Relaxed structures from a DFT study of HCO adsorbed on Ir(111) precovered with 1.9 hfac per nm²

They can include metastable forms and reference structures, such as a clean host or a free molecule. Learned potentials proposed many of the starting structures, and made any amorphous part.

A slab (C16F18H4Ir150O7), relaxed in rev-vdW-DF2 with the first 100 atoms held:
195
Lattice="13.643 0 0 -6.8215 11.8152 0 0 0 30" pbc="T T F"
Ir 1.364 0.788 6
Ir 4.093 0.788 6
Ir 6.821 0.788 6
Ir 9.55 0.788 6
Ir 12.279 0.788 6
Ir 0 3.151 6
Ir 2.729 3.151 6
Ir 5.457 3.151 6
Ir 8.186 3.151 6
Ir 10.914 3.151 6
Ir -1.364 5.514 6
Ir 1.364 5.514 6
Ir 4.093 5.514 6
Ir 6.822 5.514 6
Ir 9.55 5.514 6
Ir -2.729 7.877 6
Ir 0 7.877 6
Ir 2.729 7.877 6
Ir 5.457 7.877 6
Ir 8.186 7.877 6
Ir -4.093 10.24 6
Ir -1.364 10.24 6
Ir 1.364 10.24 6
Ir 4.093 10.24 6
Ir 6.822 10.24 6
Ir 0 0 8.228
Ir 2.729 0 8.228
Ir 5.457 0 8.228
Ir 8.186 0 8.228
Ir 10.914 0 8.228
Ir -1.364 2.363 8.228
Ir 1.364 2.363 8.228
Ir 4.093 2.363 8.228
Ir 6.822 2.363 8.228
Ir 9.55 2.363 8.228
Ir -2.729 4.726 8.228
Ir 0 4.726 8.228
Ir 2.729 4.726 8.228
Ir 5.457 4.726 8.228
Ir 8.186 4.726 8.228
Ir -4.093 7.089 8.228
Ir -1.364 7.089 8.228
Ir 1.364 7.089 8.228
Ir 4.093 7.089 8.228
Ir 6.821 7.089 8.228
Ir -5.457 9.452 8.228
Ir -2.729 9.452 8.228
Ir 0 9.452 8.228
Ir 2.729 9.452 8.228
Ir 5.457 9.452 8.228
Ir 0 1.575 10.456
Ir 2.729 1.575 10.456
Ir 5.457 1.575 10.456
Ir 8.186 1.575 10.456
Ir 10.914 1.575 10.456
Ir -1.364 3.938 10.456
Ir 1.364 3.938 10.456
Ir 4.093 3.938 10.456
Ir 6.822 3.938 10.456
Ir 9.55 3.938 10.456
Ir -2.729 6.301 10.456
Ir 0 6.301 10.456
Ir 2.729 6.301 10.456
Ir 5.457 6.301 10.456
Ir 8.186 6.301 10.456
Ir -4.093 8.665 10.456
Ir -1.364 8.665 10.456
Ir 1.364 8.665 10.456
Ir 4.093 8.665 10.456
Ir 6.821 8.665 10.456
Ir -5.457 11.027 10.456
Ir -2.729 11.027 10.456
Ir 0 11.027 10.456
Ir 2.729 11.027 10.456
Ir 5.457 11.027 10.456
Ir 1.364 0.788 12.684
Ir 4.093 0.788 12.684
Ir 6.821 0.788 12.684
Ir 9.55 0.788 12.684
Ir 12.279 0.788 12.684
Ir 0 3.151 12.684
Ir 2.729 3.151 12.684
Ir 5.457 3.151 12.684
Ir 8.186 3.151 12.684
Ir 10.914 3.151 12.684
Ir -1.364 5.514 12.684
Ir 1.364 5.514 12.684
Ir 4.093 5.514 12.684
Ir 6.822 5.514 12.684
Ir 9.55 5.514 12.684
Ir -2.729 7.877 12.684
Ir 0 7.877 12.684
Ir 2.729 7.877 12.684
Ir 5.457 7.877 12.684
Ir 8.186 7.877 12.684
Ir -4.093 10.24 12.684
Ir -1.364 10.24 12.684
Ir 1.364 10.24 12.684
Ir 4.093 10.24 12.684
Ir 6.822 10.24 12.684
Ir 8.176 0.004 14.886
Ir 10.917 0.007 14.896
Ir 13.63 0.011 14.917
Ir 1.349 2.356 14.893
Ir 4.106 2.353 14.904
Ir 6.81 2.371 14.941
Ir 9.552 2.381 14.928
Ir 12.268 2.362 14.908
Ir -0.019 4.727 14.925
Ir 2.73 4.718 14.88
Ir 5.477 4.732 14.918
Ir 8.188 4.733 14.911
Ir -4.079 7.079 14.932
Ir -1.362 7.086 14.916
Ir 1.356 7.091 14.898
Ir 4.109 7.081 14.906
Ir 6.827 7.085 14.898
Ir -0.01 9.432 14.915
Ir 2.713 9.442 14.903
Ir -5.441 9.459 14.883
Ir -2.717 9.452 14.91
Ir 5.459 9.468 14.904
Ir -4.08 11.811 14.892
Ir -1.372 11.811 14.894
Ir -2.729 4.725 14.973
Ir 2.691 1.597 17.049
Ir 2.742 6.28 17.046
Ir 4.092 8.665 17.045
Ir 6.834 8.69 17.041
Ir 2.706 11.026 17.046
Ir 8.17 1.526 17.063
Ir 5.454 1.586 17.143
Ir 1.416 3.945 17.053
Ir 4.096 3.94 17.069
Ir 9.547 3.891 17.108
Ir -1.32 3.958 17.11
Ir -2.765 6.326 17.103
Ir 0.047 6.306 17.148
Ir 5.428 6.306 17.133
Ir 8.162 6.354 17.143
Ir -4.119 8.727 17.069
Ir 1.377 8.693 17.124
Ir -5.458 11.047 17.07
Ir 0.007 11.013 17.059
Ir 5.471 11.001 17.127
Ir 10.891 1.531 17.152
Ir 0.001 1.602 17.193
Ir 6.853 3.943 17.203
Ir -1.387 8.649 17.201
Ir -2.739 11.058 17.257
O -0.966 3.568 19.049
O -2.6 6.774 19.044
C -2.461 11.804 19.048
C -0.762 2.203 19.111
O 9.07 3.824 19.052
C 7.784 4.321 19.12
C -1.53 7.649 19.122
O 5.028 1.05 19.18
C 11.474 1.54 19.232
C 7.909 5.87 19.224
O 5.604 6.592 19.225
C -0.251 6.774 19.23
O 1.518 8.421 19.216
O 5.152 10.99 19.207
C 11.419 0.176 19.725
C 6.758 6.595 19.725
C 0.97 7.395 19.698
H 10.807 2.212 19.794
H -0.486 5.848 19.776
H 8.828 6.118 19.775
H -2.861 11.353 19.976
F 1.378 2.57 20.138
C 0.197 1.931 20.29
F 7.253 2.311 20.297
C 7.094 3.647 20.325
F -3.026 9.083 20.323
F 0.463 0.608 20.441
F 5.768 3.92 20.38
C -1.786 8.538 20.353
F 7.419 8.725 20.476
F -0.888 9.548 20.465
F 9.263 0.105 20.676
F 1.626 5.441 20.895
C 1.701 6.789 20.923
F 2.993 7.144 20.941
C 6.931 7.54 20.941
C 3.744 11.688 20.98
F 3.869 10.415 21.371
F -0.349 2.365 21.451
F 7.64 4.095 21.487
F -1.708 7.804 21.49
F 5.769 7.774 21.556
F 7.811 7.054 21.833
F 10.907 0.681 22.002
F 1.118 7.224 22.062

A slab (C16F18H4Ir150O7), relaxed in rev-vdW-DF2 with the first 100 atoms held:
195
Lattice="13.643 0 0 -6.8215 11.8152 0 0 0 30" pbc="T T F"
Ir 1.364 0.788 6
Ir 4.093 0.788 6
Ir 6.821 0.788 6
Ir 9.55 0.788 6
Ir 12.279 0.788 6
Ir 0 3.151 6
Ir 2.729 3.151 6
Ir 5.457 3.151 6
Ir 8.186 3.151 6
Ir 10.914 3.151 6
Ir -1.364 5.514 6
Ir 1.364 5.514 6
Ir 4.093 5.514 6
Ir 6.822 5.514 6
Ir 9.55 5.514 6
Ir -2.729 7.877 6
Ir 0 7.877 6
Ir 2.729 7.877 6
Ir 5.457 7.877 6
Ir 8.186 7.877 6
Ir -4.093 10.24 6
Ir -1.364 10.24 6
Ir 1.364 10.24 6
Ir 4.093 10.24 6
Ir 6.822 10.24 6
Ir 0 0 8.228
Ir 2.729 0 8.228
Ir 5.457 0 8.228
Ir 8.186 0 8.228
Ir 10.914 0 8.228
Ir -1.364 2.363 8.228
Ir 1.364 2.363 8.228
Ir 4.093 2.363 8.228
Ir 6.822 2.363 8.228
Ir 9.55 2.363 8.228
Ir -2.729 4.726 8.228
Ir 0 4.726 8.228
Ir 2.729 4.726 8.228
Ir 5.457 4.726 8.228
Ir 8.186 4.726 8.228
Ir -4.093 7.089 8.228
Ir -1.364 7.089 8.228
Ir 1.364 7.089 8.228
Ir 4.093 7.089 8.228
Ir 6.821 7.089 8.228
Ir -5.457 9.452 8.228
Ir -2.729 9.452 8.228
Ir 0 9.452 8.228
Ir 2.729 9.452 8.228
Ir 5.457 9.452 8.228
Ir 0 1.575 10.456
Ir 2.729 1.575 10.456
Ir 5.457 1.575 10.456
Ir 8.186 1.575 10.456
Ir 10.914 1.575 10.456
Ir -1.364 3.938 10.456
Ir 1.364 3.938 10.456
Ir 4.093 3.938 10.456
Ir 6.822 3.938 10.456
Ir 9.55 3.938 10.456
Ir -2.729 6.301 10.456
Ir 0 6.301 10.456
Ir 2.729 6.301 10.456
Ir 5.457 6.301 10.456
Ir 8.186 6.301 10.456
Ir -4.093 8.665 10.456
Ir -1.364 8.665 10.456
Ir 1.364 8.665 10.456
Ir 4.093 8.665 10.456
Ir 6.821 8.665 10.456
Ir -5.457 11.027 10.456
Ir -2.729 11.027 10.456
Ir 0 11.027 10.456
Ir 2.729 11.027 10.456
Ir 5.457 11.027 10.456
Ir 1.364 0.788 12.684
Ir 4.093 0.788 12.684
Ir 6.821 0.788 12.684
Ir 9.55 0.788 12.684
Ir 12.279 0.788 12.684
Ir 0 3.151 12.684
Ir 2.729 3.151 12.684
Ir 5.457 3.151 12.684
Ir 8.186 3.151 12.684
Ir 10.914 3.151 12.684
Ir -1.364 5.514 12.684
Ir 1.364 5.514 12.684
Ir 4.093 5.514 12.684
Ir 6.822 5.514 12.684
Ir 9.55 5.514 12.684
Ir -2.729 7.877 12.684
Ir 0 7.877 12.684
Ir 2.729 7.877 12.684
Ir 5.457 7.877 12.684
Ir 8.186 7.877 12.684
Ir -4.093 10.24 12.684
Ir -1.364 10.24 12.684
Ir 1.364 10.24 12.684
Ir 4.093 10.24 12.684
Ir 6.822 10.24 12.684
Ir 2.738 0.008 14.902
Ir 5.449 0.003 14.904
Ir 8.176 0.005 14.885
Ir 10.917 0.007 14.897
Ir 13.63 0.015 14.915
Ir 1.343 2.362 14.886
Ir 4.093 2.354 14.902
Ir 6.812 2.373 14.935
Ir 9.554 2.382 14.928
Ir 12.268 2.364 14.913
Ir -0.018 4.724 14.933
Ir 2.727 4.712 14.884
Ir 5.475 4.73 14.918
Ir 8.188 4.733 14.911
Ir -4.082 7.073 14.929
Ir -1.361 7.082 14.912
Ir 1.355 7.087 14.9
Ir 4.105 7.08 14.903
Ir 6.824 7.081 14.896
Ir -2.719 9.437 14.886
Ir -0.005 9.435 14.916
Ir 2.712 9.442 14.903
Ir -5.445 9.457 14.883
Ir 5.457 9.468 14.902
Ir -2.726 4.726 14.976
Ir 2.738 6.277 17.045
Ir 4.09 8.661 17.043
Ir 6.829 8.685 17.042
Ir 2.703 11.027 17.048
Ir 8.174 1.527 17.06
Ir 5.497 1.597 17.135
Ir 1.429 3.924 17.058
Ir 4.096 3.948 17.069
Ir 9.551 3.895 17.11
Ir -1.319 3.962 17.115
Ir -2.764 6.331 17.112
Ir 5.423 6.301 17.127
Ir 8.16 6.351 17.147
Ir -4.119 8.72 17.06
Ir 1.378 8.695 17.127
Ir -5.482 11.024 17.067
Ir -0.004 11.012 17.07
Ir 5.463 10.999 17.126
Ir 10.893 1.53 17.155
Ir 0.006 1.597 17.182
Ir 2.72 1.553 17.166
Ir 6.856 3.941 17.196
Ir 0.042 6.31 17.154
Ir -1.387 8.674 17.175
Ir -2.76 11.036 17.165
C 3.741 0.605 18.766
O -0.949 3.567 19.049
O -2.621 6.869 19.043
O 4.849 1.222 19.078
C -0.751 2.2 19.111
O 9.065 3.819 19.05
C 7.776 4.314 19.12
C -1.53 7.716 19.108
C 11.483 1.548 19.233
C 7.896 5.859 19.233
O 5.587 6.579 19.214
C -0.269 6.814 19.232
O 1.547 8.41 19.209
O 5.15 10.996 19.21
H 3.136 0.249 19.62
C 11.402 0.182 19.714
C 6.744 6.601 19.707
C 0.962 7.415 19.707
H 10.818 2.225 19.79
H -0.528 5.901 19.788
H 8.813 6.116 19.784
F 7.173 2.284 20.228
F 1.36 2.603 20.182
F -2.926 9.35 20.18
C 0.197 1.927 20.298
C 7.089 3.624 20.316
C -1.759 8.675 20.295
F 0.498 0.608 20.421
F 5.783 3.966 20.425
F -0.765 9.586 20.42
F 9.279 0.376 20.739
F 1.807 5.461 20.746
F 7.989 8.341 20.725
C 1.659 6.792 20.942
C 6.919 7.535 20.932
C 3.7 11.699 20.952
F 5.841 8.301 21.126
F 2.866 7.33 21.152
F 3.605 10.386 21.187
F -0.38 2.317 21.46
F 7.698 3.991 21.475
F -1.817 7.976 21.456
F 11.032 0.488 22.046
F 7.148 6.811 22.045
F 0.903 6.974 22.044

A slab (C16F18H4Ir150O7), relaxed in rev-vdW-DF2 with the first 100 atoms held:
195
Lattice="13.643 0 0 -6.8215 11.8152 0 0 0 30" pbc="T T F"
Ir 1.364 0.788 6
Ir 4.093 0.788 6
Ir 6.821 0.788 6
Ir 9.55 0.788 6
Ir 12.279 0.788 6
Ir 0 3.151 6
Ir 2.729 3.151 6
Ir 5.457 3.151 6
Ir 8.186 3.151 6
Ir 10.914 3.151 6
Ir -1.364 5.514 6
Ir 1.364 5.514 6
Ir 4.093 5.514 6
Ir 6.822 5.514 6
Ir 9.55 5.514 6
Ir -2.729 7.877 6
Ir 0 7.877 6
Ir 2.729 7.877 6
Ir 5.457 7.877 6
Ir 8.186 7.877 6
Ir -4.093 10.24 6
Ir -1.364 10.24 6
Ir 1.364 10.24 6
Ir 4.093 10.24 6
Ir 6.822 10.24 6
Ir 0 0 8.228
Ir 2.729 0 8.228
Ir 5.457 0 8.228
Ir 8.186 0 8.228
Ir 10.914 0 8.228
Ir -1.364 2.363 8.228
Ir 1.364 2.363 8.228
Ir 4.093 2.363 8.228
Ir 6.822 2.363 8.228
Ir 9.55 2.363 8.228
Ir -2.729 4.726 8.228
Ir 0 4.726 8.228
Ir 2.729 4.726 8.228
Ir 5.457 4.726 8.228
Ir 8.186 4.726 8.228
Ir -4.093 7.089 8.228
Ir -1.364 7.089 8.228
Ir 1.364 7.089 8.228
Ir 4.093 7.089 8.228
Ir 6.821 7.089 8.228
Ir -5.457 9.452 8.228
Ir -2.729 9.452 8.228
Ir 0 9.452 8.228
Ir 2.729 9.452 8.228
Ir 5.457 9.452 8.228
Ir 0 1.575 10.456
Ir 2.729 1.575 10.456
Ir 5.457 1.575 10.456
Ir 8.186 1.575 10.456
Ir 10.914 1.575 10.456
Ir -1.364 3.938 10.456
Ir 1.364 3.938 10.456
Ir 4.093 3.938 10.456
Ir 6.822 3.938 10.456
Ir 9.55 3.938 10.456
Ir -2.729 6.301 10.456
Ir 0 6.301 10.456
Ir 2.729 6.301 10.456
Ir 5.457 6.301 10.456
Ir 8.186 6.301 10.456
Ir -4.093 8.665 10.456
Ir -1.364 8.665 10.456
Ir 1.364 8.665 10.456
Ir 4.093 8.665 10.456
Ir 6.821 8.665 10.456
Ir -5.457 11.027 10.456
Ir -2.729 11.027 10.456
Ir 0 11.027 10.456
Ir 2.729 11.027 10.456
Ir 5.457 11.027 10.456
Ir 1.364 0.788 12.684
Ir 4.093 0.788 12.684
Ir 6.821 0.788 12.684
Ir 9.55 0.788 12.684
Ir 12.279 0.788 12.684
Ir 0 3.151 12.684
Ir 2.729 3.151 12.684
Ir 5.457 3.151 12.684
Ir 8.186 3.151 12.684
Ir 10.914 3.151 12.684
Ir -1.364 5.514 12.684
Ir 1.364 5.514 12.684
Ir 4.093 5.514 12.684
Ir 6.822 5.514 12.684
Ir 9.55 5.514 12.684
Ir -2.729 7.877 12.684
Ir 0 7.877 12.684
Ir 2.729 7.877 12.684
Ir 5.457 7.877 12.684
Ir 8.186 7.877 12.684
Ir -4.093 10.24 12.684
Ir -1.364 10.24 12.684
Ir 1.364 10.24 12.684
Ir 4.093 10.24 12.684
Ir 6.822 10.24 12.684
Ir -0.006 0.011 14.904
Ir 10.926 0.007 14.918
Ir 1.378 2.348 14.923
Ir -1.36 2.359 14.887
Ir 4.1 2.353 14.908
Ir 6.814 2.361 14.906
Ir 9.559 2.356 14.908
Ir -2.729 4.734 14.879
Ir 0.008 4.738 14.898
Ir 2.742 4.72 14.902
Ir 5.46 4.707 14.919
Ir 8.168 4.72 14.912
Ir -4.096 7.108 14.883
Ir -1.361 7.095 14.901
Ir 1.355 7.09 14.917
Ir 4.094 7.089 14.89
Ir 6.821 7.094 14.892
Ir -2.725 9.449 14.926
Ir -0.005 9.445 14.911
Ir 2.721 9.446 14.892
Ir -5.445 9.464 14.909
Ir 5.457 9.47 14.909
Ir 1.345 11.799 14.909
Ir -4.085 11.812 14.961
Ir -1.365 11.804 14.985
Ir 8.203 1.585 17.046
Ir -1.382 3.967 17.036
Ir 1.351 3.957 17.049
Ir -2.766 6.286 17.049
Ir -0.033 1.621 17.134
Ir 2.694 1.602 17.107
Ir 10.883 1.587 17.127
Ir 6.836 3.982 17.138
Ir 9.56 3.96 17.055
Ir 0.017 6.277 17.121
Ir 2.751 6.315 17.074
Ir 5.438 6.308 17.076
Ir 8.19 6.327 17.072
Ir -1.344 8.625 17.137
Ir 6.795 8.621 17.064
Ir 4.099 8.66 17.078
Ir -5.496 11.004 17.067
Ir -2.723 11.013 17.135
Ir 0.06 11.048 17.131
Ir 2.767 11.025 17.058
Ir 5.487 1.595 17.153
Ir 4.068 3.939 17.193
Ir 1.396 8.672 17.179
Ir 5.469 11.018 17.22
Ir -4.101 8.66 17.259
O 2.837 2.119 19.045
C -3.807 9.398 19.047
O -5.935 10.941 19.02
C 3.918 2.977 19.111
C 0.668 9.252 19.098
O 0.481 10.62 19.058
C 6.42 11.416 19.125
C -0.299 1.156 19.215
O 11.036 1.866 19.211
C 5.188 2.08 19.238
O 6.994 3.684 19.218
O -0.292 6.242 19.196
C -0.744 8.608 19.217
O -3.164 10.48 19.17
C 12.17 1.831 19.742
C 6.399 2.698 19.73
C -0.809 7.259 19.728
H 4.926 1.177 19.805
H 0.613 1.421 19.771
H -1.357 9.296 19.807
H -4.181 8.935 19.98
F 2.491 4.559 20.207
F 5.616 9.416 20.188
F 2.727 9.634 20.244
C 3.685 3.936 20.297
C 1.588 8.928 20.29
F 4.647 4.883 20.39
F 1.911 7.613 20.351
C 5.809 10.74 20.371
F 8.275 1.528 20.562
F 4.628 11.301 20.72
F -0.478 3.651 20.84
F -2.566 6.05 20.76
C 7.132 2.128 20.971
C -1.58 6.937 21.031
C -1.332 2.62 21.064
F 6.645 10.878 21.43
F 11.141 3.112 21.483
F 3.694 3.241 21.466
F 0.958 9.235 21.459
F 6.391 1.22 21.628
F -2.154 8.038 21.563
F 7.453 3.119 21.82
F -0.758 6.402 21.946
F -0.808 1.849 22.035

A slab (C16F18H4Ir150O7), relaxed in rev-vdW-DF2 with the first 100 atoms held:
195
Lattice="13.643 0 0 -6.8215 11.8152 0 0 0 30" pbc="T T F"
Ir 1.364 0.788 6
Ir 4.093 0.788 6
Ir 6.821 0.788 6
Ir 9.55 0.788 6
Ir 12.279 0.788 6
Ir 0 3.151 6
Ir 2.729 3.151 6
Ir 5.457 3.151 6
Ir 8.186 3.151 6
Ir 10.914 3.151 6
Ir -1.364 5.514 6
Ir 1.364 5.514 6
Ir 4.093 5.514 6
Ir 6.822 5.514 6
Ir 9.55 5.514 6
Ir -2.729 7.877 6
Ir 0 7.877 6
Ir 2.729 7.877 6
Ir 5.457 7.877 6
Ir 8.186 7.877 6
Ir -4.093 10.24 6
Ir -1.364 10.24 6
Ir 1.364 10.24 6
Ir 4.093 10.24 6
Ir 6.822 10.24 6
Ir 0 0 8.228
Ir 2.729 0 8.228
Ir 5.457 0 8.228
Ir 8.186 0 8.228
Ir 10.914 0 8.228
Ir -1.364 2.363 8.228
Ir 1.364 2.363 8.228
Ir 4.093 2.363 8.228
Ir 6.822 2.363 8.228
Ir 9.55 2.363 8.228
Ir -2.729 4.726 8.228
Ir 0 4.726 8.228
Ir 2.729 4.726 8.228
Ir 5.457 4.726 8.228
Ir 8.186 4.726 8.228
Ir -4.093 7.089 8.228
Ir -1.364 7.089 8.228
Ir 1.364 7.089 8.228
Ir 4.093 7.089 8.228
Ir 6.821 7.089 8.228
Ir -5.457 9.452 8.228
Ir -2.729 9.452 8.228
Ir 0 9.452 8.228
Ir 2.729 9.452 8.228
Ir 5.457 9.452 8.228
Ir 0 1.575 10.456
Ir 2.729 1.575 10.456
Ir 5.457 1.575 10.456
Ir 8.186 1.575 10.456
Ir 10.914 1.575 10.456
Ir -1.364 3.938 10.456
Ir 1.364 3.938 10.456
Ir 4.093 3.938 10.456
Ir 6.822 3.938 10.456
Ir 9.55 3.938 10.456
Ir -2.729 6.301 10.456
Ir 0 6.301 10.456
Ir 2.729 6.301 10.456
Ir 5.457 6.301 10.456
Ir 8.186 6.301 10.456
Ir -4.093 8.665 10.456
Ir -1.364 8.665 10.456
Ir 1.364 8.665 10.456
Ir 4.093 8.665 10.456
Ir 6.821 8.665 10.456
Ir -5.457 11.027 10.456
Ir -2.729 11.027 10.456
Ir 0 11.027 10.456
Ir 2.729 11.027 10.456
Ir 5.457 11.027 10.456
Ir 1.364 0.788 12.684
Ir 4.093 0.788 12.684
Ir 6.821 0.788 12.684
Ir 9.55 0.788 12.684
Ir 12.279 0.788 12.684
Ir 0 3.151 12.684
Ir 2.729 3.151 12.684
Ir 5.457 3.151 12.684
Ir 8.186 3.151 12.684
Ir 10.914 3.151 12.684
Ir -1.364 5.514 12.684
Ir 1.364 5.514 12.684
Ir 4.093 5.514 12.684
Ir 6.822 5.514 12.684
Ir 9.55 5.514 12.684
Ir -2.729 7.877 12.684
Ir 0 7.877 12.684
Ir 2.729 7.877 12.684
Ir 5.457 7.877 12.684
Ir 8.186 7.877 12.684
Ir -4.093 10.24 12.684
Ir -1.364 10.24 12.684
Ir 1.364 10.24 12.684
Ir 4.093 10.24 12.684
Ir 6.822 10.24 12.684
Ir 5.441 0.011 14.916
Ir 8.197 0.002 14.886
Ir 10.909 0.003 14.89
Ir 1.367 2.366 14.912
Ir 4.087 2.358 14.902
Ir 6.813 2.365 14.895
Ir 9.563 2.364 14.911
Ir -2.71 4.722 14.891
Ir 0.007 4.732 14.911
Ir 5.443 4.723 14.925
Ir 8.191 4.736 14.899
Ir -4.091 7.089 14.894
Ir -1.346 7.082 14.912
Ir 1.362 7.086 14.906
Ir 6.817 7.075 14.928
Ir 5.459 9.439 14.884
Ir 8.191 9.427 14.915
Ir -2.734 9.459 14.934
Ir -0.002 9.464 14.879
Ir 2.733 9.462 14.886
Ir -4.088 11.81 14.898
Ir 6.82 11.812 14.879
Ir 12.267 2.373 14.95
Ir 2.724 4.731 14.967
Ir 4.072 7.069 14.96
Ir 8.157 1.601 17.046
Ir -2.727 6.272 17.045
Ir 4.07 8.71 17.047
Ir -5.494 11.024 17.049
Ir 5.474 11.006 17.049
Ir -0.005 1.513 17.055
Ir 2.712 1.518 17.144
Ir 1.381 3.854 17.068
Ir 6.879 3.949 17.062
Ir 4.131 3.951 17.105
Ir 9.575 3.957 17.07
Ir 5.458 6.303 17.129
Ir -4.086 8.653 17.097
Ir -1.347 8.686 17.051
Ir 1.365 8.75 17.051
Ir -2.699 11.014 17.131
Ir 0.007 11.052 17.066
Ir 5.472 1.605 17.191
Ir 10.91 1.59 17.157
Ir -1.316 3.934 17.24
Ir 2.676 6.309 17.156
Ir 8.206 6.309 17.213
Ir 6.783 8.668 17.162
Ir 2.723 11.062 17.249
Ir -0.043 6.405 17.267
O 4.507 3.571 19.038
O 1.018 3.701 19.02
O -4.23 8.177 19.044
C 4.711 2.21 19.103
O 2.137 6.225 19.145
C 8.35 7.3 19.116
C 3.083 11.72 19.055
O 10.531 0.988 19.201
C 3.301 1.54 19.219
C -0.266 4.162 19.17
O 5.286 6.525 19.199
C 7.054 8.168 19.243
O -3.009 10.999 19.2
C -0.317 5.648 19.269
C 0.84 6.536 19.289
C 3.272 0.186 19.732
C 5.869 7.493 19.743
H 2.637 2.216 19.777
H -1.215 6.049 19.75
H 7.292 9.063 19.835
F 1.517 8.77 19.906
H 2.773 11.194 19.982
F 6.819 2.618 20.172
F 9.778 5.702 20.181
C 0.655 7.761 20.211
F -0.596 8.274 20.188
C 5.663 1.934 20.287
F -0.698 2.087 20.261
C 8.612 6.37 20.317
F 5.972 0.616 20.401
C -0.905 3.418 20.357
F 11.415 3.642 20.464
F 7.627 5.457 20.487
F -5.63 11.349 20.624
F 4.614 9.227 20.714
C 5.193 8.029 21.026
C -4.359 11.672 21.009
F 5.082 2.307 21.454
F -0.327 3.831 21.517
F 8.695 7.093 21.461
F 4.247 7.208 21.48
F 0.922 7.386 21.479
F -3.842 10.628 21.664
F 2.385 0.905 21.843
F 6.092 8.252 22.001
